First-principles data

Compound  Symmetry  Case  Method  Result
AgCuHgSnS4  I-4  -  r²SCAN  magnetization M 0.00 μB per atom
(3 3 1)-oriented fluorite-type strontium chloride surface  -  -  r2SCAN+rVV10  surface energy γ 0.38 J m⁻²
Fe8Co  I4/mmm  -  r2SCAN, with independent particles  imaginary refractive index k of the film at 193 nm 1.61; film refractive index at 193 nm 0.81; layer thickness d (OD = 3, λ = 193 nm) 71 nm
hexagonal PtLi  P-6m2, #187  -  the Boltzmann equation for a metal (r2SCAN, scaled by Ziman's formula, with PBEsol's spin-orbit correction)  Ziman resistivity ρe-ph at T = 77 K (r²SCAN plus SOC correction, if any) 0.90 μΩ-cm
cubic InCu7  Fm-3m, #225  -  r²SCAN  calculated density 9.16 g/cm³; formation energy with respect to competing phases 57 meV per atom; cohesive energy 3.67 eV per atom; density of states at the Fermi level 0.28 per eV per atom
IrVO5  C2/c  -  r2SCAN+U  highest magnetic moment on any atom 0.29 μB; spontaneous magnetization 0.00 T; absolute DOS spin polarization at EF 0.00 %; magnetic energy difference ΔE = E_other − EFM (lowest-energy other order) -4 meV per magnetic atom
orthorhombic Cu2GeTe2Se  Cmc2_1, #36  -  Boltzmann equation in r2SCAN  relative coherence contribution to the lattice thermal conductivity at 300 K (r2SCAN) 2.32 %; r2SCAN average phonon linewidth-to-frequency ratio at 300 K 1.6 %
Ge(TeO3)2  P21/c  -  an optimally tuned hybrid (PBE-based)  tuned fraction of short-range exact exchange 25.3 %; spread of the Wannier function used for tuning 0.92 Å²
triclinic Mo3MgS4  P-1, #2  -  r²SCAN  shear modulus of elasticity 50 GPa; elastic modulus 127 GPa
monoclinic sulfur trioxide  P2_1/c, #14  -  r2SCAN+rVV10  calculated band gap 6.12 eV
La2MgTiO6  P21/c  -  r²SCAN  r2SCAN-BTE κl ∥ a at 300 K 4.77 W m-1 K-1; lattice thermal conductivity along the b axis at 300 K (BTE, r2SCAN) 3.84 W m-1 K-1; r2SCAN BTE lattice thermal conductivity along c at 300 K 4.66 W m-1 K-1; phonon MFP at 50% of cumulative κL at 300 K from the Boltzmann transport equation with r2SCAN 73.5 nm; lattice contribution to the thermal conductivity at 300 K (directional average, single isotope per element, r2SCAN + BTE) 4.32 W m-1 K-1; Γ_4ph/Γ_total of heat-carrying phonons at 300 K (r2SCAN, BTE) 5.5 %
thortveitite-type manganese pyrovanadate  -  -  derived from Berry phases for the Born charges (r2SCAN+U)  largest principal component of the Born dynamical charge on vanadium 6.59 e
hexagonal In2SrP2  P6_3/mmc, #194  -  HSE  calculated Eg^dir 0.97 eV; calculated band-gap energy (incl. SOC) 0.96 eV; calculated density 4.79 g/cm³; formation energy with respect to competing phases -61 meV per atom
NaCl-type barium polonide  -  -  derived from AMSET without the carriers' screening of phonons (r2SCAN's bands fitted to HSE06's, with spin-orbit coupling), and from the phonons' Boltzmann equation (r2SCAN)  dimensionless figure of merit at 600 K, optimized over hole concentration, with the phonon thermal conductivity scaled from 300 K 0.1114
trigonal WTeSe  P-3m1, #164  -  strained cells' stresses (r2SCAN+rVV10)  P-wave modulus (AMSET input) 74 GPa
tusionite (MnSnB2O6)  -  (0001) surface plane  r²SCAN  surface energy γ 1.04 J m⁻²